With r2SCAN+D3(BJ), we obtain for a film, in (100) orientation, of MgZn2Te3 (about 11 Å thick ({110} on the underlying cubic axes)) a conduction band minimum below the vacuum level of 3.27 eV. With DFT (PBE), we obtain for a (100) slab of Si3GeSn2 in Imm2, #44 (6.2 Å film, hydrogen-capped) a conduction band minimum below the vacuum level of 3.40 eV.